According to hybrid DFT (HSE06), Li_Hg in trigonal magnesium cadmium mercury sulfide (Mg3Cd2HgS6) (P3m1) (1/4 substitution) (remark: doubtful) has a total spin magnetic moment of the cell of 0.000 μ_B and a maximum site-projected spin moment of 0.000 μ_B. At the r2SCAN+D3(BJ)-ATM level, V_S[0] (site 4 of 7) in trigonal Mo2S7TeTi2 (P3m1) (36-atom simulation cell) (remark: doubtful) shows a total spin magnetic moment of the cell of 2.364 μ_B. According to rev-vdW-DF2, a neutral Mo vacancy (site 4 of 4) in Mo4SSe5Te2 (P3m1) (36-atom cell) (remark: doubtful) has a total spin magnetic moment of the cell of 0.244 μ_B and a maximum site-projected spin moment of 0.044 μ_B. At the DFT-PBEsol level, V_P[0] in orthorhombic AsFr2P2 (Fmmm) (30-atom simulation cell) shows a total spin magnetic moment of the cell of 1 μ_B and a maximum site-projected spin moment of 0.205 μ_B. According to DFT (r2SCAN), P_Se in orthorhombic cesium manganese selenide (Cs2MnSe2) (Ibam) (1/12 substitution) (remark: not the ground state) has a total spin magnetic moment of the cell of 29 μ_B and a maximum site-projected spin moment of 4.448 μ_B. According to DFT (r2SCAN), Co_W in monoclinic calcium wolframate (C2/c) (1/4 substitution) has a total spin magnetic moment of the cell of 3 μ_B and a maximum site-projected spin moment of 1.666 μ_B. According to DFT (r2SCAN), a neutral Ag vacancy (site 2 of 2) in Ag2GaAlO4 (I-4) (32-atom cell) has a total spin magnetic moment of the cell of 1 μ_B and a maximum site-projected spin moment of 0.090 μ_B. According to DFT (r2SCAN), Sn substituting for Ni in FePt2Ni (P4/mmm) (1 in 8) (remark: doubtful) has a total spin magnetic moment of the cell of 39.56 μ_B. According to r2SCAN+D3(BJ), Si_Al in monoclinic titanium aluminum bromide (TiAl2Br8) (C2/c) (1/8 substitution) has a total spin magnetic moment of the cell of 7 μ_B and a maximum site-projected spin moment of 1.684 μ_B. According to DFT (r2SCAN), Au_Hf in OII-hafnium(IV) oxide (1/8 substitution) has a total spin magnetic moment of the cell of 1 μ_B and a maximum site-projected spin moment of 0.307 μ_B. At the hybrid DFT (HSE06) level, Zn_Ga (6-fold site) in a sheet of digallium trisulfide (1/16 substitution) (remark: doubtful) shows a total spin magnetic moment of the cell of 0.000 μ_B and a maximum site-projected spin moment of 0.000 μ_B. According to B3PW91, Ti_Bi in monoclinic lanthanum indium bismuth telluride (LaIn2BiTe4) (P2/m) (1/4 substitution) (remark: doubtful: the moment doesn't fit the electron count, so bands are partly filled on this k-mesh) has a total spin magnetic moment of the cell of 2 μ_B and a maximum site-projected spin moment of 1.518 μ_B. According to DFT (LDA), Ir substituting for Si in chalcopyrite ZnSiAs2 (I-42d) (1 in 8) (remark: doubtful) has a total spin magnetic moment of the cell of 0.441 μ_B and a maximum site-projected spin moment of 0.140 μ_B. At the DFT-PBEsol level, Ti_Lu in hexagonal lanthanum lutetium scandium oxide (La2LuScO6) (P-6m2) (1/4 substitution) shows a total spin magnetic moment of the cell of 1 μ_B and a maximum site-projected spin moment of 0.133 μ_B. According to r2SCAN+rVV10, Cd_Si (site 5 of 5) in 15R-carborundum (1/35 substitution) has a total spin magnetic moment of the cell of 2 μ_B and a maximum site-projected spin moment of 0.287 μ_B. At the AM05 level, V_Mg[0] in monoclinic magnesium gallium tin nitride (MgGa2SnN4) (Pm) (32-atom simulation cell) shows a total spin magnetic moment of the cell of 2 μ_B and a maximum site-projected spin moment of 0.475 μ_B. According to DFT (r2SCAN), I_S (next to 3 Zr) in trigonal HfSSe3Zr (P3m1) (1/6 substitution) (remark: doubtful: the moment doesn't fit the electron count, so bands are partly filled on this k-mesh) has a total spin magnetic moment of the cell of 0.595 μ_B and a maximum site-projected spin moment of 0.099 μ_B. At the DFT-PBEsol level, Al_Zn in monoclinic I2O2Sr2Zn (C2/m) (1/6 substitution) shows a total spin magnetic moment of the cell of 1 μ_B and a maximum site-projected spin moment of 0.069 μ_B. According to DFT (r2SCAN), C substituting for N in KTaN2 (I-42d) (1 in 16) has a total spin magnetic moment of the cell of 1 μ_B and a maximum site-projected spin moment of 0.429 μ_B. At the DFT (r2SCAN) level, Ir substituting for Mg in geikielite (MgTiO3) (R-3) (1 in 8) shows a total spin magnetic moment of the cell of 0.999 μ_B and a maximum site-projected spin moment of 0.237 μ_B. At the DFT (r2SCAN) level, N_O (site 1 of 3) in high-pressure delta-divanadium pentoxide (with 5% nitrogen) shows a total spin magnetic moment of the cell of 1 μ_B and a maximum site-projected spin moment of 0.706 μ_B. At the N12 level, V_La[0] in rhombohedral strontium lanthanum ruthenium oxide (SrLa2RuO6) (R-3) (30-atom simulation cell) (remark: doubtful: the moment doesn't fit the electron count, so bands are partly filled on this k-mesh) shows a total spin magnetic moment of the cell of 3.838 μ_B and a maximum site-projected spin moment of 1.850 μ_B. At the PBEsol+SOC level, V_Ta[0] in monoclinic trilithium tantalate (C2/m) (48-atom simulation cell) shows a total spin magnetic moment of the cell of 4.993 μ_B, a maximum site-projected spin moment of 0.839 μ_B and a maximum absolute m_orb over all atomic sites of 0.012 μ_B. According to r2SCAN-L, Bi_Ti in tetragonal dimagnesium titanate (P4122) (1/4 substitution) (remark: doubtful: the moment doesn't fit the electron count, so bands are partly filled on this k-mesh) has a total spin magnetic moment of the cell of 0.582 μ_B and a maximum site-projected spin moment of 0.122 μ_B.